Task: estimate the GGA-PBE result for triclinic CdZnNbVO₇ in P1, #1.
Answer: distance from Nb to its farthest first-shell neighbor 1.946 Å

Q: What does r²SCAN give for orthorhombic NbW₂Ga₆ in C222, #21 (same cell size and shape as NbW₂Al₆)?
A: The D(E) averaged from about 0.2 eV below to about 0.2 eV above EF is 0.622 states/eV per atom.